Computed values

the gas-phase dissociative electron attachment e⁻ + RhCp(CO)2 → Rh(CO)2 + Cp⁻ / r2SCAN-D4//ωB97X-D3(BJ) (remark: not checked against measurements) / thermodynamic energy threshold E_thr at 0 K: 2.04 eV
gas-phase electron-impact dissociative ionization e + ReOF₄ → ReF₄⁺ + O + 2e / r2SCAN-D4//ωB97X-D3(BJ) (remark: not checked against measurements) / thermodynamic energy threshold E_thr at 0 K: 16.17 eV
electron-attachment-induced cleavage of vapor-phase CoH₂F into neutral CoHF and the atomic hydrogen anion / ωB97M-V//ωB97X-D3(BJ) (remark: not checked against measurements; a ground state's spin is unsure; a species has a lower, rearranged form) / thermodynamic energy threshold E_thr at 0 K: -0.07 eV
gas-phase dissociative ionization e⁻ + Ti(NHMe)(OMe)3 → Ti(NHMe)(OMe)2 + OCH3⁺ (rearranged) + 2 e⁻ / PBE0-D3(BJ)//ωB97X-D3(BJ) (remark: not checked against measurements) / thermodynamic energy threshold E_thr at 0 K: 11.26 eV
gas-phase DEA reaction MnCl₂ + e⁻ → MnCl⁻ + Cl / CCSD(T)//ωB97X-D3(BJ) (remark: not checked against measurements) / thermodynamic energy threshold E_thr at 0 K: 3.09 eV
electron-attachment-induced cleavage of vapor-phase WCl₃Br₂ into neutral WCl₂Br₂ and the atomic chlorine anion / r2SCAN-D4//ωB97X-D3(BJ) (remark: not checked against measurements) / thermodynamic energy threshold E_thr at 0 K: -0.71 eV
the gas-phase dissociative electron attachment e⁻ + SiI(NMe2)2 → SiI(NMe2) + NMe2⁻ / r2SCAN-D4//ωB97X-D3(BJ) (remark: not checked against measurements) / thermodynamic energy threshold E_thr at 0 K: 1.64 eV
gas-phase ion-pair formation e⁻ + InMe(NH3) → In(NH3)⁺ + CH3⁻ + e⁻ / PBE0-D3(BJ)//ωB97X-D3(BJ) (remark: not checked against measurements) / thermodynamic energy threshold E_thr at 0 K: 7.21 eV
IrF + F⁺ + 2e⁻ channel in the electron ionization of gas-phase IrF₂ / CCSD(T)//ωB97X-D3(BJ) (remark: not checked against measurements) / thermodynamic energy threshold E_thr at 0 K: 22.20 eV
AsOBr + Br⁺ + 2e⁻ channel in the electron ionization of gas-phase AsOBr₂ / CCSD(T)//ωB97X-D3(BJ) (remark: not checked against measurements) / thermodynamic energy threshold E_thr at 0 K: 12.37 eV
the gas-phase ion-pair formation e⁻ + SnF4(SMe2) → SnF4⁻ + Me2S⁺ + e⁻ / B2GP-PLYP-D3(BJ)//ωB97X-D3(BJ) (remark: not checked against measurements) / thermodynamic energy threshold E_thr at 0 K: 7.09 eV
the gas-phase ion-pair formation e⁻ + CF3CHFCF3 → i-C3F7⁺ + H⁻ + e⁻, parent molecule: 1,1,1,2,3,3,3-heptafluoropropane / ωB97M-V//ωB97X-D3(BJ) (remark: not checked against measurements) / thermodynamic energy threshold E_thr at 0 K: 13.48 eV
electron-induced heterolytic cleavage ScHCl₂ → ScHCl⁺ + Cl⁻ in the gas phase / ωB97M-V//ωB97X-D3(BJ) (remark: not checked against measurements) / thermodynamic energy threshold E_thr at 0 K: 8.53 eV
gas-phase reaction e + Fe(CO)₂(NO) → NO⁺ + Fe(CO)₂ + 2e / PBE0-D3(BJ)//ωB97X-D3(BJ) (remark: not checked against measurements; the double hybrid and the other functionals disagree) / thermodynamic energy threshold E_thr at 0 K: 11.79 eV
gas-phase ion-pair formation e⁻ + SnCl3(OSiMe3) → SnCl3⁻ + OSiMe3⁺ (rearranged) + e⁻ / r2SCAN-D4//ωB97X-D3(BJ) (remark: not checked against measurements) / thermodynamic energy threshold E_thr at 0 K: 5.79 eV
gas-phase electron-impact dissociative ionization e + IrO₂H₂ → Ir(O)H₂⁺ + O + 2e / ωB97M-V//ωB97X-D3(BJ) (remark: not checked against measurements) / thermodynamic energy threshold E_thr at 0 K: 13.72 eV